First-principles data

r2SCAN+U predicts that Li$_9$Cr$_2$F$_{15}$ in C2/m has a density ρ of 3.07 g/cm^3 and an energy relative to competing phases of 31 meV per atom. vdW-DF-cx gives RaHgS$_2$ in Cmc2$_1$ a density ρ of 6.80 g/cm^3. r²SCAN gives Th$_3$Pt$_2$AuAl$_3$ in P$\bar{6}$2m a density ρ of 11.55 g/cm^3, a crystal binding energy relative to isolated atoms of 5.79 eV/atom and a DOS(E$_F$) of 0.608 per eV per atom. r2SCAN+U predicts that Li$_2$MnF$_5$ in C2/c has a density ρ of 3.24 g/cm^3 and an energy relative to competing phases of -1 meV per atom.